DFT results

trigonal InGaSc2N4 in P3m1 (ordered, space group P3m1, 40% unlike pairs) was studied in DFT-PBEsol, where its calculated band gap equals 1.40 eV.

beta-silicon nitride in P6_3/m ([0001] axis strained uniaxially by +1.6%) was studied in HSE06@PBE, where its calculated band gap equals 5.36 eV. When unstrained Si3N4 (amorphous) is measured, the band gap is 5.0 eV (298 K).

Within r2SCAN+rVV10, rhombohedral ordered Ge0.1Si0.9 in R3m (ε_biax = -3% in the (0001) plane) is found to have a calculated band gap of 0.31 eV.

Within DFT (LDA), orthorhombic GeTeSe4 in Cmmm is found to have a calculated band gap of 0.00 eV.

trigonal CdHgZn2Se4 in P3m1 was studied in HSE06@PBE, where its calculated band gap equals 0.88 eV.

ferroelectric orthorhombic hafnia was studied in GW (G0W0@PBEsol), where its calculated band gap equals 6.04 eV. Experimentally, HfO2 (phase not stated) has a band gap of 5.8 eV (approximate).

trigonal ordered PtS0.5Se1.5 in P3m1 (+2.4% strain along the [11-20] axis, no transverse cell relaxation) was studied in DFT-r2SCAN, where its calculated band gap equals 0.00 eV.

Within DFT-PBEsol, In3AlSbAs3 in Pmm2 (on the lattice of In3AlSbP3) is found to have a calculated band gap of 0.20 eV.

Cs2O6IBr in Cm was studied in HSE06@PBE, where its calculated band gap equals 4.44 eV.

Within MS2, monoclinic ordered Si0.5Ge0.5 in C2/c (under 0.5 GPa) is found to have a calculated band gap of 0.89 eV. Measurements on Si0.5Ge0.5 (alloy, amorphous) find an optical gap of 1.43 eV (film, hydrogenated a-Si,Ge:H, about 50 at.% Ge, magnetron sputtered, Tauc plot).

Within DFT-r2SCAN, tetragonal ordered W0.5Mo0.5Si2 in P4/mmm ([110] axis strained uniaxially by +2%) is found to have a calculated band gap of 0.00 eV.

Within WC, monoclinic BST50 (BaSrTi2O6) in Cm (+3% shear, axes [100] and [010]) is found to have a calculated band gap of 1.86 eV. In the lab, Ba0.5Sr0.5TiO3 (alloy, Pm-3m) shows an optical gap of 3.96 eV (film).